Simulation summary

tetragonal CuFeO (space group P4/nmm, tetragonal) | DFT-LDA (remark: not the ground state) | mean atomic volume: 9.7 Å³/atom